Computed values

Calculations on Ni₂In₃ [P3̄m1] ((0001) biaxial strain, ε∥ = +2%, ε⊥ = 0) with PET-OMat-S (machine-learned potential) (remark: without LO-TO splitting) yield a maximum zone-center phonon frequency (no LO-TO splitting) of 205 cm-1.
With PET-OMAD-S (machine-learned potential), we obtain for MoSi2-type OsAl₂ (+1.6% biaxial strain parallel to (001)) (remark: without LO-TO splitting) a maximum zone-center phonon frequency (no LO-TO splitting) of 448 cm-1.
With MACE-MPA-0 (machine-learned potential), we obtain for Pb₂RuSnO₆ [Pmm2] (remark: without LO-TO splitting) a maximum zone-center phonon frequency (no LO-TO splitting) of 688 cm-1.
Calculations on HfSnS4 [Pc] with PET-OMat-S (machine-learned potential) (remark: without LO-TO splitting) yield a maximum zone-center phonon frequency (no LO-TO splitting) of 343 cm-1.
With PET-MAD-S 1.6 (machine-learned potential), we obtain for HgZnTe₂ [P4̄m2] (remark: without LO-TO splitting) a maximum zone-center phonon frequency (no LO-TO splitting) of 172 cm-1.
With GGA-PBE, we obtain for HfSnO₄ [Cmmm] ([100] axis strained uniaxially by +1%) (remark: without LO-TO splitting) a maximum zone-center phonon frequency (no LO-TO splitting) of 730 cm-1.
Calculations on HfMoS₄ [P6̄m2] with PBE+D3(BJ) (remark: without LO-TO splitting) yield a maximum zone-center phonon frequency (no LO-TO splitting) of 429 cm-1.
With r2SCAN+rVV10, we obtain for SnPBr [P3m1] (remark: without LO-TO splitting) a maximum zone-center phonon frequency (no LO-TO splitting) of 316 cm-1.